Calculated properties

1. orthorhombic NpO2Cl2 [Pnma]: r2SCAN+U Cl 3p electron count per atom (filled states) 5.3, occupied Cl 3p band centre relative to the VBM -1.17 eV
2. rhombohedral BaNiRh2 [R-3m]: r²SCAN Ba 5p electron count per atom (filled states) 6.0, EF-referenced center of mass of the occupied Ba 5p partial DOS -13.43 eV, Ni 3d electron count per atom (filled states) 8.8, EF-referenced center of mass of the occupied Ni 3d partial DOS -1.78 eV, Rh 4d electron count per atom (filled states) 8.4, EF-referenced center of mass of the occupied Rh 4d partial DOS -2.51 eV
3. tetragonal Sr2Rh3PtAs4 [P-4m2]: r²SCAN As 4p electron count per atom (filled states) 3.7, EF-referenced center of mass of the occupied As 4p partial DOS -4.07 eV
4. BaPa2O6 [P-3m1]: r²SCAN Ba 5p electron count per atom (filled states) 5.9, occupied Ba 5p band centre relative to the VBM -9.69 eV, Pa 6d electron count per atom (filled states) 1.5, occupied Pa 6d band centre relative to the VBM -2.89 eV, Pa 5f electron count per atom (filled states) 1.5, occupied Pa 5f band centre relative to the VBM -1.39 eV